First-principles data

Calculations on a C atom (in C10H24MoN3; bonded to N and 3 C; C-N 1.49 Å, C-C 1.53 to 1.54 Å) of the adsorbed product of the step O-H* + Mo(NtBu)2(NMe2)2 → O-Mo(NtBu)2(NMe2)* + HNMe2 on hydroxylated monoclinic HfO2(-111), with 2.3 terminal OH and 2.3 bridging OH per nm² (coverage 0.76 per nm²) with HSE06 ΔSCF on r²SCAN+rVV10 geometries (remark: not checked against measurements; the product may have lower forms) yield a core-level C 1s binding-energy shift (relative to C bonded to N and 3 C in gaseous Mo(NtBu)2(NMe2)2) of -0.34 eV.
With PBEsol ΔSCF on r²SCAN+rVV10 geometries, we obtain for a C atom (in C6H18HfN3; bonded to 3 H and N; one of 6 alike) of the adsorbed product of the step N-H* + Hf(NMe2)4 → N-Hf(NMe2)3* + HNMe2 on NH-terminated TiN(111) (1 ML of NH on the sites of the next N layer) (surface concentration Γ = 1.08 nm⁻²) (remark: not checked against measurements; an idealized termination; the product may have lower forms; the hole is probably overscreened in this small cell) a C 1s core-electron binding energy shift (ΔCEBE) from C attached to 3 H and one N in an isolated Hf(NMe2)4 molecule after adding the work function of the surface without adsorbate of -2.63 eV.
Calculations on a C atom (in C2H8GaHfO3; bonded to 3 H and Ga; one of 2 alike) of the adsorbed product of the step Hf-O-H* + GaMe3 → Hf-O-GaMe2* + CH4 (earlier: HfCl4 binds at O-H and loses Cl as HCl, then H2O replaces the grafted group's Cl with OH, releasing HCl (three times)) on α-cristobalite SiO2(101) with 4.9 Q³ silanols/nm² (surface concentration Γ = 0.61 nm⁻²) with r²SCAN ΔSCF on r²SCAN+rVV10 geometries (remark: not checked against measurements; the product may have lower forms) yield a C 1s binding energy shift with respect to C bound to 3 H and one Ga in gaseous trimethylgallium of -0.34 eV, an initial-state part of the C 1s shift (relative to C bonded to 3 H and Ga in gaseous GaMe3) of 0.34 eV and a final-state (screening) part of the C 1s shift (relative to C bonded to 3 H and Ga in gaseous GaMe3) of -0.68 eV.
With PBEsol ΔSCF on r²SCAN+rVV10 geometries, we obtain for a C atom (bonded to 3 H and C) of intact adsorbed BuNH2 on Mo(110) with half a monolayer of O adsorbed at three-fold hollows in a (2×1) pattern (surface concentration Γ = 0.89 nm⁻²) (remark: not checked against measurements; the hole is probably overscreened in this small cell) a core-level C 1s binding-energy shift (relative to C bonded to 3 H and C in gaseous BuNH2, after adding the adsorbate-free surface's work function) of -0.74 eV.
Calculations on a C atom (in C11H13Hf; bonded to 3 H and Hf, and to 3 Ru of the surface) of reacted HfCp2Me2 (split into C11H13Hf (on Ru) and CH3 (on Ru)) on adsorbate-free Ru(0001) (surface concentration Γ = 0.99 nm⁻²) with PBEsol ΔSCF on r²SCAN+rVV10 geometries (remark: not checked against measurements; other products may be lower) yield a core-level C 1s binding-energy shift (relative to C bonded to 3 H and Hf in gaseous HfCp2Me2, after adding the adsorbate-free surface's work function) of 1.60 eV.
With HSE06 ΔSCF on r²SCAN+rVV10 geometries, we obtain for a C atom (bonded to 3 H and Al; one of 2 alike) of intact adsorbed AlMe3 on a-Al2O3 (7.2 F/nm²) (surface concentration Γ = 0.90 nm⁻²) (remark: not checked against measurements; one small patch, and a learned potential made the glass; the surface is metastable, as it has a lower form; partly dissociated, with a bond stretched by over 18%; at best metastable, as a reacted form is lower; a bond of the surface opens) a C 1s CLS (reference: C bonded to 3 H and Al in TMAl gas) of 0.35 eV.
Calculations on a C atom (bonded to 3 H and C) of intact adsorbed EtSH on bare β-Si3N4(0001) (coverage 0.67 per nm²) with PBEsol ΔSCF on r²SCAN+rVV10 geometries (remark: not checked against measurements; the surface is metastable, as it has a lower form; at best metastable, as a reacted form is lower) yield a C 1s binding energy shift relative to C bonded to 3 H and C in gas-phase ethanethiol of -0.02 eV.
With PBEsol ΔSCF on r²SCAN+rVV10 geometries, we obtain for a C atom (in CH3; bonded to 3 H, and to 3 Cu of the surface) of reacted ZnMe2 (split into CH3Zn (on Cu) and CH3 (on Cu)) on adsorbate-free Cu(111) (surface concentration Γ = 1.14 nm⁻²) (remark: not checked against measurements; other products may be lower) a core-level C 1s binding-energy shift (relative to C bonded to 3 H and Zn in gaseous ZnMe2, after adding the adsorbate-free surface's work function) of -1.02 eV.